Compound  System  Method  Remark  Result
initially bare W(110), then modified (added F: 7.1 per nm²)  recoil ejection of W from the surface, kick along the outward normal to the W atom, which has 10 W-W and 2 W-F bonds to the surface and lies 1.55 Å below the highest atom, 0.85 nm² cell at 0 K, one trajectory after a recoil of 11.98 eV, the departing fragment being the kicked atoms with any ligands that hung on them, less any that have broken away  r2SCAN molecular dynamics  -  μ of the departing fragment within its integration spheres at 15.68 fs 0.00 Bohr magnetons; μ of the departing fragment within its integration spheres at 33.09 fs 1.43 Bohr magnetons; μ of the departing fragment within its integration spheres at 51.88 fs 2.72 Bohr magnetons; μ of the departing fragment within its integration spheres at 74.77 fs 3.22 Bohr magnetons; μ of the departing fragment within its integration spheres at 97.65 fs 3.33 Bohr magnetons; μ of the departing fragment within its integration spheres at 127.07 fs 3.84 Bohr magnetons
hydroxylated monoclinic HfO2(001), with 7.6 bridging OH per nm², then modified (OH replaced by Cl: 0.9 per nm²)  recoil ejection of HfCl from the surface, kick along the outward normal to the group HfCl as a whole with ligands that it shared with its neighbours, which has 5 Hf-O and 1 Cl-Hf bonds to the surface and whose Hf lies 1.80 Å below the highest atom, 1.06 nm² cell at 0 K, one trajectory after a recoil of 18.21 eV, the departing fragment being the kicked atoms with any ligands that hung on them, less any that have broken away  r2SCAN molecular dynamics  may be off, as the trajectory didn't conserve energy well  μ of the departing fragment within its integration spheres at 140.8 fs 0.00 Bohr magnetons; μ of the departing fragment within its integration spheres at 172.3 fs 0.00 Bohr magnetons; μ of the departing fragment within its integration spheres at 205.3 fs 0.00 Bohr magnetons; μ of the departing fragment within its integration spheres at 242.83 fs 0.00 Bohr magnetons; μ of the departing fragment within its integration spheres at 283.3 fs 0.00 Bohr magnetons; μ of the departing fragment within its integration spheres at 322.3 fs 0.00 Bohr magnetons
initially bare TiN(100), then modified (N replaced by O: 11.2 per nm²)  recoil ejection of TiO from the surface, kick along the outward normal to the group TiO as a whole with ligands that it shared with its neighbours, which has 4 Ti-O and 3 O-Ti bonds to the surface and whose Ti lies 0.88 Å below the highest atom, 0.71 nm² cell at 0 K, one trajectory after a recoil of 7.328 eV, the departing fragment being the kicked atoms with any ligands that hung on them, less any that have broken away  r2SCAN molecular dynamics  -  μ of the departing fragment within its integration spheres at 175.71 fs 2.51 Bohr magnetons; μ of the departing fragment within its integration spheres at 178.51 fs 2.51 Bohr magnetons
(111) face of silicon with every top atom singly terminated by hydrogen and a subsequent HCl loading of 3.5 nm⁻²  recoil ejection of Cl from the surface, kick along the outward normal to the Cl atom, which has 1 Cl-Si bond to the surface and is outermost, 1.15 nm² cell at 0 K, one trajectory after a recoil of 4.271 eV, the departing fragment being the kicked atoms with any ligands that hung on them, less any that have broken away  r2SCAN molecular dynamics  -  μ of the departing fragment within its integration spheres at 293.94 fs 0.12 Bohr magnetons
originally bare wurtzite ZnO(10-10) on which O has been replaced by 2 Cl at 1.5 per nm²  recoil ejection of ZnCl from the surface, ZnCl (bridging ligands included) given a 6.541 eV kick normal to and out of the surface, 2 Zn-O, 1 Zn-Cl and 2 Cl-Zn bonds to the surface, Zn lying 2.85 Å below the top atom, 1.34 nm² lateral cell, 0 K, one MD run, desorbing fragment = kicked atoms with retained ligands, minus any that broke loose  r2SCAN molecular dynamics  -  μ of the departing fragment within its integration spheres at 165.17 fs 0.00 Bohr magnetons; μ of the departing fragment within its integration spheres at 207.17 fs 0.00 Bohr magnetons; μ of the departing fragment within its integration spheres at 264.17 fs 0.00 Bohr magnetons
α-quartz SiO2(0001) with 9.7 geminal silanols per nm², then modified (OH replaced by Cl: 6.3 per nm²)  recoil ejection of SiCl2 from the surface, kick along the outward normal to the group SiCl2 as a whole, which has 2 Si-O bonds to the surface and whose Si lies 3.86 Å below the highest atom, 1.44 nm² cell at 0 K, one trajectory after a recoil of 27.9 eV, the departing fragment being the kicked atoms with any ligands that hung on them, less any that have broken away  r2SCAN molecular dynamics  -  μ of the departing fragment within its integration spheres at 7.34 fs 0.00 Bohr magnetons; μ of the departing fragment within its integration spheres at 14.81 fs 0.00 Bohr magnetons; μ of the departing fragment within its integration spheres at 22.57 fs 0.00 Bohr magnetons; μ of the departing fragment within its integration spheres at 32.3 fs 0.00 Bohr magnetons; μ of the departing fragment within its integration spheres at 44.27 fs 0.03 Bohr magnetons; μ of the departing fragment within its integration spheres at 54.77 fs 0.42 Bohr magnetons
initially bare amorphous InGaZnO4 surface with O replaced by 2 F (0.9 per nm²)  recoil ejection of GaF from the surface, kick along the outward normal to the group GaF as a whole with ligands that it shared with its neighbours, which has 3 Ga-O, 1 Ga-F and 1 F-In bonds to the surface and whose Ga lies 1.48 Å below the highest atom, 1.16 nm² cell at 0 K, one trajectory after a recoil of 17.18 eV, the departing fragment being the kicked atoms with any ligands that hung on them, less any that have broken away  r2SCAN molecular dynamics  a learned potential made the glass  μ of the departing fragment within its integration spheres at 8.75 fs 0.00 Bohr magnetons; μ of the departing fragment within its integration spheres at 18.06 fs 0.00 Bohr magnetons; μ of the departing fragment within its integration spheres at 27.95 fs 0.00 Bohr magnetons; μ of the departing fragment within its integration spheres at 39.19 fs 0.00 Bohr magnetons; μ of the departing fragment within its integration spheres at 51 fs 0.00 Bohr magnetons; μ of the departing fragment within its integration spheres at 65.31 fs 0.00 Bohr magnetons